DFT results

Task: estimate the PBE, from the optical spectrum result for YMg3Au4 (space group Im-3m) (wavelength: 633, thickness: 10).
Answer: plasma energy of the free electrons 6.48 eV